{"formula": "one Ag atom on free-standing monolayer 1H-MoSe2 with two Se vacancies, one in each face and as close as they can be", "xc": "rev-vdW-DF2 on r2SCAN+rVV10 geometries", "remark": "not checked against measurements", "activation energy for penetration of the sheet from the site where it lands [eV]": 2.75}
{"formula": "reaction Al(C2H5)2(Cp)* → Al(C2H5)(Cp)* + C2H5* on Al/Sc-terminated Al3Sc(111)", "xc": "RPBE//rev-vdW-DF2", "remark": "this method puts whole depositions too far uphill", "ΔrE for separately adsorbed species [eV]": -0.43}
{"formula": "reaction Ru(C2H5)Cp(CO)2* + O* → Ru(CH3CH)Cp(CO)2* + OH* on Ru(0001) precovered with 5.0 O per nm²", "case": "supercell area of 1.59 nm²", "xc": "RPBE//rev-vdW-DF2", "activation energy relative to the separately adsorbed reactants [eV]": 1.28}
{"formula": "Br-doped SnO2 (P42/mnm, 2.08% of O sites substituted, 1.1×10²¹ cm⁻³)", "case": "periodic array of neutral dopants, at the undoped r2SCAN lattice, site symmetry m, no spin-orbit coupling", "xc": "LAK on r2SCAN geometries", "remark": "not checked against measurements; another form is close in energy, and other methods may prefer it", "electron Fermi energy referenced to the conduction band edge [eV]": 1.247}
{"formula": "a-In-Ga-Zn-O (In:Ga:Zn = 3:1:2) containing an H_i defect", "case": "EF at the CBM, referenced to ½H2", "xc": "HISS", "remark": "a learned potential made the glass; not checked against measurements; some of its traps are shallow in r2SCAN, and may ionise in a larger cell", "site-to-site variation (standard deviation) of ΔHf for the defect with charge -1 [eV]": 0.44}
{"formula": "(113) twin in C54-type TiSi2", "case": "a shortest, c longest", "xc": "DFT (PBEsol)", "remark": "not checked against measurements", "work of separation, W_sep [J/m²]": 3.29}
{"formula": "near-interface O vacancy at Al2O3 on cation-terminated In0.5Ga0.5As(001)", "case": "0.1 Å into the In0.5Ga0.5As from interface 1, the upper cation-terminated (001) face of In0.5Ga0.5As against Al2O3, total charge +2, reaction: H in the O vacancy + H on a nearby anion → the vacancy + H2", "xc": "HSE06 hybrid DFT", "remark": "one path at one site in one model; the products have a lower arrangement; not checked against measurements", "reverse barrier [eV]": 0.14, "reaction energy, ΔE [eV]": 1.36}
{"formula": "hydrogenated amorphous silicon carbonitride (SiCN:H) with 39% H (modelled as Si36N22C28H54)", "case": "reaction Si-C + H2S → Si-SH + H-C of one molecule with one Si-C bond, lowest found in a search over such bonds", "xc": "r2SCAN+rVV10", "remark": "barely checked against measurements; the glass is a bond-switching model; probably about 0.2 eV too low, to judge by coupled cluster on molecules; a higher saddle may lie on the way", "ETS (vs. free gas + empty glass) [eV]": 0.63}
{"formula": "polar o-ZrO2 with 6.25% of the cations replaced by Y and 1.56% of the O sites left vacant as compensation", "case": "epitaxially strained to the (001) plane of the polar phase at -1% biaxial strain, in its own lowest-energy orientation, single Zr30Y2O63 SQS", "xc": "HSE06 on r2SCAN+rVV10 geometries", "remark": "not checked against measurements", "theoretical band gap (counting any defect levels) [eV]": 4.8}
{"formula": "antipolar orthorhombic Pbca ZrO2 with a zinc cation fraction of 3.12% and a compensating oxygen-vacancy concentration of 1.56% of O sites", "case": "no applied stress, one SQS realization with cell contents Zr31ZnO63", "xc": "HSE06 on r2SCAN+rVV10 geometries", "remark": "not checked against measurements", "highest occupied energy level vs. that of the polar Pca2_1 polymorph, aligned on the anions [eV]": -0.11, "conduction band minimum relative to that of the polar Pca21 phase (aligned at the anions) [eV]": -0.04}
{"formula": "regular Si-N bond near the interface of nitrided SiO2 on the polar faces of 4H-SiC", "case": "0.3 Å into the amorphous SiO2 from interface 1, the Si face, (0001), of 4H-SiC against nitrided SiO2, total charge 0, reaction: Si-N + H2 → Si-H + H-N", "xc": "HSE06 hybrid DFT", "remark": "one path at one site in one model; not checked against measurements", "reaction energy, ΔE [eV]": 0.70}
{"formula": "P42/nmc tetragonal HfO2, Gd on 6.25% of cation sites, compensating O vacancies on 1.56% of O sites", "case": "epitaxially strained to the (111) plane of the polar phase at -2% biaxial strain, in its own lowest-energy orientation, single Hf30Gd2O63 SQS", "xc": "r2SCAN+rVV10", "remark": "the tetragonal cell is distorted, and is tetragonal only on average", "V/N_cation [Å^3]": 33.58, "σ∥ (mean in-plane stress, tensile positive) [GPa]": -1.7}
{"formula": "gas-phase reaction V(OMe)4 + H2O → V(OH)(OMe)3 + MeOH", "xc": "CCSD(T)//PBE0-D3(BJ)", "remark": "not checked against measurements; the saddle lies below the separated products; the barrier from the reactants' complex may be much higher", "single-step enthalpy of the transition state relative to separated reactants at 298 K [kJ/mol]": 14.1}
{"formula": "RhI2 adsorbed on Si-terminated MnP-type RhSi(011) (axes b < a < c)", "xc": "rev-vdW-DF2", "remark": "this method missed its lab check", "formation energy referenced to solid Rh and gas-phase HI and H2 [eV]": -3.06}
{"formula": "gas-phase reaction Ga(nPr)Cl2 → GaHCl2 + propene", "xc": "ωB97M(2)//PBE0-D3(BJ)", "remark": "not checked against measurements", "298 K reaction enthalpy [kJ/mol]": 119.6}
{"formula": "polar o-HfO2 with 6.25% of the cations replaced by Al and 1.56% of the O sites left vacant as compensation", "case": "no applied stress, one SQS realization with cell contents Hf30Al2O63", "xc": "r2SCAN+rVV10", "remark": "not checked against measurements", "cell parameter a [Å]": 5.223, "b-axis length [Å]": 4.998, "c lattice parameter [Å]": 5.033}
{"formula": "methyl-terminated amorphous SiO2 with residual OH (2.8 Si-CH3 and 1.4 OH per nm²), a model of SiOCH", "case": "reaction [C5H9O2]* + Ru(tmm)(CO)3 → [C5H9O2]Ru(tmm)(CO)2* + CO (Ru(tmm)(CO)3 = tricarbonyl(trimethylenemethane)ruthenium) at a full inhibitor layer of pivalic acid (bound by tBuCOOH + OH* → C5H9O2* + H2O; 0.7 per nm²), surface cell area 1.45 nm²", "xc": "r2SCAN+rVV10", "remark": "an unconfirmed saddle; one patch of a glass that a learned potential made; the slab may have a lower form", "Bader partial charge on the reacting O atom in the transition-state structure [e]": -1.22, "Bader partial charge on the reacting Ru atom in the transition-state structure [e]": 0.86, "Bader partial charge on the reacting C atom in the transition-state structure [e]": 1.18}
{"formula": "B2 RhTi", "sg": "Pm-3m, no. 221", "case": "r2SCAN lattice parameters and atomic positions", "xc": "PBEsol + Boltzmann transport with a constant mean free path", "remark": "the same calculation in r2SCAN missed its lab check; the lattice has imaginary phonons at 295 K in one or more functionals", "Hall carrier concentration nH at 295 K (from the magnitude of the mean RH) [×10²² cm⁻³]": 5.94, "Hall mobility per nm of mean free path at 295 K [cm²/(V s)]": 1.97}
{"formula": "an isolated pair of neutral H and Ne atoms", "case": "lowest electronic state found, relative to the separate atoms", "xc": "scalar-relativistic LDA", "remark": "not checked against measurements", "potential energy of interaction with the atoms 0.6 Å apart [eV]": 13.62, "potential energy of interaction with the atoms 0.7 Å apart [eV]": 8.267, "potential energy of interaction with the atoms 0.8 Å apart [eV]": 5.543, "potential energy of interaction with the atoms 0.9 Å apart [eV]": 3.965, "potential energy of interaction with the atoms 1 Å apart [eV]": 2.905, "potential energy of interaction with the atoms 1.1 Å apart [eV]": 2.127}
{"formula": "3C-SiC", "sg": "F-43m, no. 216", "case": "He at an interstitial site, at the global minimum of its migration energy profile", "xc": "DFT (PBEsol)", "remark": "not checked against measurements", "V_rel (q = 0) [Å^3]": 3.7}
{"formula": "clean p(2×2)-reconstructed Ge(100) surface with asymmetric (buckled) dimers after uptake of 9.4 N atoms/nm²", "case": "1.28 nm² supercell", "xc": "rev-vdW-DF2//r2SCAN+rVV10", "remark": "a rebuilt layer, which a real surface needn't reach; r2SCAN+rVV10 missed its lab check on level shifts", "surface-modification-induced change in vacuum level relative to the electrostatic potential at the slab center [eV]": -0.17}
{"formula": "low-density non-crystalline InGaZnO4 (mass density 5.24 g/cm³)", "case": "Ga atom (bonded to 4 O; 3.15 Å from the defect) at interstitial H (charge +1; as a hydroxyl; nearest metals Ga at 2.4 Å, Ga at 2.5 Å, Zn at 2.9 Å, Zn at 3.1 Å and Ga at 3.2 Å)", "xc": "LAK on r2SCAN geometries", "remark": "such values missed their lab check; a learned potential made the glass", "⁷¹Ga QCC (C_Q) [MHz]": 9.6}
{"formula": "2×1-reconstructed clean Si(001)", "case": "reaction Si2H6(g) → Si2H5* + H* (dissociative adsorption; Si2H5 goes to the Ge atom and H to the Si atom) at neighbouring atoms of two dimers in one row (bare Si and bare Ge), 2.36 nm² supercell", "xc": "transition-state theory on RPBE//r2SCAN+rVV10", "remark": "r2SCAN+rVV10 missed its lab check on barriers; a state with two lone dangling bonds may have a lower, spin-polarized form", "lg(r/s⁻¹) per free surface site, gas → TS, 1 Torr, 400 °C": -2.6, "lg(r/s⁻¹) per free surface site, gas → TS, 1 Torr, 600 °C": -1.5, "lg(r/s⁻¹) per free surface site, gas → TS, 1 Torr, 800 °C": -0.8, "lg(r/s⁻¹) per free surface site, gas → TS, 1 Torr, 1000 °C": -0.3}
{"formula": "step in which adsorbed CH3CCHC(CH2)O and adsorbed O react to give adsorbed CH3CCHC(CH)O and adsorbed OH on Mo(321)", "xc": "harmonic transition-state theory on r2SCAN+rVV10//rev-vdW-DF2", "remark": "the same calculation in rev-vdW-DF2 missed its lab check on barriers", "common logarithm of the rate constant of the forward reaction in s⁻¹ per site, at 200 °C and unit coverages": -0.8, "common logarithm of the rate constant of the forward reaction in s⁻¹ per site, at 300 °C and unit coverages": 1.6, "common logarithm of the rate constant of the forward reaction in s⁻¹ per site, at 400 °C and unit coverages": 3.2, "lg(k_rev/s⁻¹) at 300 °C, site-normalised, unit coverages": 4.6}
{"formula": "SiCl4 on fluorinated α-Al2O3(0001) with 15.3 bridging F/nm²", "case": "molecular adsorption, coverage 0.73 nm⁻²", "xc": "r2SCAN+rVV10", "net atoms-in-molecules (Bader) charge on the adsorbate [e]": 0.02, "vacuum level shift ΔE_vac due to adsorption [eV]": 0.01}
{"formula": "Bi-doped 3C-SiC (F-43m) with 3.7% of the Si sites substituted (1.8×10²¹ cm⁻³)", "case": "periodic dopants in charge state q = 0, undoped lattice parameters from r2SCAN, w/o SOC", "xc": "LAK on r2SCAN geometries", "remark": "not checked against measurements", "electron Fermi energy referenced to the conduction band edge [eV]": 0.679}
{"formula": "P42/nmc tetragonal HfO2, Sr on 3.12% of cation sites, compensating O vacancies on 1.56% of O sites", "case": "epitaxially strained to the (111) plane of the polar phase at +1% biaxial strain, in its own lowest-energy orientation, single Hf31SrO63 SQS", "xc": "r2SCAN meta-GGA", "remark": "not checked against measurements; the tetragonal cell is distorted, and is tetragonal only on average", "mean high-frequency relative permittivity": 4.65}
{"formula": "reaction CClBrI2(g) + e⁻ → CClI2⁺(g) + Br(g) + 2e⁻", "xc": "PBE0-D3(BJ)//ωB97X-D3(BJ)", "0 K thermochemical limit for the reaction [eV]": 9.75}
{"formula": "reaction MgCl(OH)(g) + e⁻ → Mg(OH)⁺(g) + Cl(g) + 2e⁻", "xc": "CCSD(T)//ωB97X-D3(BJ)", "remark": "not checked against measurements", "0 K thermochemical limit for the reaction [eV]": 12.19}
{"formula": "a-InGaZnO (In:Ga:Zn = 2:1:2)", "case": "O atom (neighbours Zn at 1.91 Å (which has 4 O), Zn at 1.99 Å (3 O), In at 2.10 Å (6 O), Zn at 2.13 Å (5 O); 2.97 Å from the defect) at interstitial H (charge -1; as H on metal; nearest metals Zn at 1.6 Å, Zn at 1.7 Å, Ga at 2.8 Å, Zn at 3.3 Å and Ga at 3.3 Å)", "xc": "r2SCAN meta-GGA", "remark": "such values missed their lab check; a learned potential made the glass; usually not the lowest form at this charge", "¹⁷O quadrupolar coupling constant C_Q [MHz]": -2.40, "EFG asymmetry parameter η": 0.60}
{"formula": "initially unpassivated platinum (110) surface with chlorine adsorbed to an areal density of 9.2 atoms/nm²", "case": "removal of one surface atom as PtCl(g), 0.87 nm² supercell", "xc": "RPBE//r2SCAN+rVV10", "remark": "not checked against measurements; an upper bound", "removal energy at the easiest site found, with any ligands taken from the surface [eV]": 3.22}
{"formula": "wurtzite ZnO with 33.3% Be on the cation sublattice", "case": "cell and ions relaxed to zero stress, one Zn32Be16O48 SQS cell, single ferroelectric domain", "xc": "HSE06 hybrid DFT", "remark": "not checked against measurements", "piezoelectric constant e33 [C/m²]": 0.90, "piezoelectric constant e31 [C/m²]": -0.62, "piezoelectric constant e15 [C/m²]": -0.33, "effective piezoelectric stress coefficient e31,f of a clamped film [C/m²]": -0.99}